We ran r²SCAN molecular dynamics on one impact of a neutral 25 eV Ar atom on hydroxylated m-HfO$_2$($\bar{1}$11) (2.3 terminal + 2.3 bridging OH nm⁻²) after 4.6 nm⁻² OH → Cl exchanges (incident along the normal, aimed at a point 0.1 Å from the highest Hf atom, on a line that passes 1.97 Å from Cl 1.2 Å above the top and 0.10 Å from Hf 0.3 Å below the top, slab at 0 K, depths below the host's highest atom, negative above it) (remark: the total energy wasn't well conserved; one trajectory, not a mean) and found that its kinetic energy of the projectile (at 36.3 fs) is 2.43 eV, its kinetic energy of the projectile (at 47.8 fs) is 10.20 eV, its kinetic energy of the projectile (at 57 fs) is 10.63 eV, its kinetic energy of the projectile (at 66 fs) is 10.71 eV and its kinetic energy of the projectile (at 75.1 fs) is 10.70 eV.
We ran LAK on r²SCAN geometries on Ge (Fd-3m) with O on 1.56% of the Ge sites (6.8×10²⁰ cm⁻³) (periodic array of neutral dopants, at the undoped r2SCAN lattice, site symmetry mm2, no spin-orbit coupling, conduction band edge taken at L) (remark: not checked against measurements; another form is close in energy, and other methods may prefer it) and found that its energy of the conduction valley at Γ relative to the band edge (undoped host) is 0.032 eV, its change on doping in the energy of the conduction valley at Γ relative to the band edge is -0.037 eV, its energy of the conduction valley at 0.81 of the way from Γ to X relative to the band edge (undoped host) is 0.301 eV and its change on doping in the energy of the conduction valley at 0.81 of the way from Γ to X relative to the band edge is 0.032 eV.